First-principles data

When Al3GaAsSb3 on In2PAs at +0.3% strain, cation first is calculated with PBEsol, the size of the barrier's strain is 0.452 %.
When a layer of MgZn3Se4 on +0%-strained Ga2In2PAs3, starting with the cation plane is calculated with PBEsol, the size of the barrier's strain is 1.94 %.
We ran PBEsol on GaInPSb on InAs at −1% strain, cation first and found that its size of the barrier's strain is 0.658 %.
When a layer of In2PAs on −1.35%-strained Al3GaSb4, starting with the cation plane is calculated with PBEsol, the size of the barrier's strain is 1.35 %.
We ran PBEsol on AlGaP2/Si with a cation-terminated interface at +1% strain and found that its size of the barrier's strain is 0.630 %.
When a layer of Mg2ZnCdSe4 on +0%-strained GaInAs2, starting with the cation plane is calculated with PBEsol, the size of the barrier's strain is 0.403 %.
We ran PBEsol on MgZnSe2/Ga3InAs4 (anion first, ε = +0% in Ga3InAs4) and found that its size of the barrier's strain is 0.315 %.
When AlIn3As4 on AlGaAsSb at +0.7% strain, cation first is calculated with PBEsol, the size of the barrier's strain is 0.693 %.
When a layer of Al3InP2As2 on −1.6%-strained Si2Ge5Sn, starting with the cation plane is calculated with PBEsol, the size of the barrier's strain is 0.770 %.
When Ga2In2PAs3/Ga4AsSb3 (anion first, ε = −1% in Ga4AsSb3) is calculated with PBEsol, the size of the barrier's strain is 2.05 %.
We ran PBEsol on a layer of Al4AsSb3 on +0%-strained GaSb, starting with the cation plane and found that its size of the barrier's strain is 1.24 %.
When In4P3As/In2PAs (anion first, ε = +0% in In2PAs) is calculated with PBEsol, the size of the barrier's strain is 0.881 %.
When a layer of AlIn3As2Sb2 on +0.25%-strained InAs, starting with the cation plane is calculated with PBEsol, the size of the barrier's strain is 1.68 %.
We ran PBEsol on a layer of AlIn3As4 on −0.5%-strained AlGaSb2, starting with the cation plane and found that its size of the barrier's strain is 2.01 %.
We ran PBEsol on a layer of AlSb on +0.3%-strained Ge5Sn3, starting with the cation plane and found that its size of the barrier's strain is 2.28 %.
When AlP on SiGe at +2.2% strain, cation first is calculated with PBEsol, the size of the barrier's strain is 3.78 %.
When a layer of GaIn3As4 on +0.5%-strained Ga2AsSb, starting with the cation plane is calculated with PBEsol, the size of the barrier's strain is 1.08 %.
When In2PAs/AlGa3Sb4 (anion first, ε = +0% in AlGa3Sb4) is calculated with PBEsol, the size of the barrier's strain is 2.36 %.
We ran PBEsol on AlAs/GaAs (anion first, ε = +0% in GaAs) and found that its size of the barrier's strain is 0.264 %.
When a layer of InP on +2.5%-strained GaAs, starting with the cation plane is calculated with PBEsol, the size of the barrier's strain is 1.30 %.
When Al4AsSb3/GaIn3Sb4 (anion first, ε = +0.6% in GaIn3Sb4) is calculated with PBEsol, the size of the barrier's strain is 6.93 %.
We ran PBEsol on a cation-initiated Mg2Cd2Se3Te-on-In2PAs heterostructure containing As–Cd atom pairs, with the substrate under −0.6% strain and found that its size of the barrier's strain is 2.88 %.
When a layer of In2PAs on −1%-strained AlGaSb2, starting with the cation plane is calculated with PBEsol, the size of the barrier's strain is 1.52 %.
We ran PBEsol on a cation-initiated Mg2Cd2Se3Te-on-In2PAs heterostructure containing As–Be atom pairs, with the substrate under −0.3% strain and found that its size of the barrier's strain is 2.59 %.
When a cation-initiated GaP-on-Si7Ge heterostructure containing Al–Si atom pairs, with the substrate under +2.49% strain is calculated with PBEsol, the size of the barrier's strain is 2.98 %.
We ran PBEsol on GaInP2/Ge with a cation-terminated interface at +1% strain and found that its size of the barrier's strain is 1.30 %.
We ran PBEsol on AlAs on Ga3InAs3Sb at −1.5% strain, anion first, with Zn–S pairs and found that its size of the barrier's strain is 2.03 %.
When Ge7Sn on Ge at +0.7% strain is calculated with PBEsol, the size of the barrier's strain is 1.18 %.
We ran PBEsol on a layer of InP on +2%-strained GaInAs2, starting with the cation plane and found that its size of the barrier's strain is 1.92 %.
When MgCd3S3Te on Ga3InAs4 at −1.5% strain, cation first is calculated with PBEsol, the size of the barrier's strain is 4.61 %.
We ran PBEsol on a layer of Al3GaAs4 on +0%-strained GaAs, starting with the cation plane and found that its size of the barrier's strain is 0.198 %.
We ran PBEsol on a layer of Ga2AsSb on +2.5%-strained Ga2In2As3Sb, starting with the cation plane and found that its size of the barrier's strain is 4.21 %.